Simulation summary

formula, space group, theory, DOS(E_F) [per eV per atom]
Fe₃Ta, "R3m, rhombohedral", r²SCAN, 0.71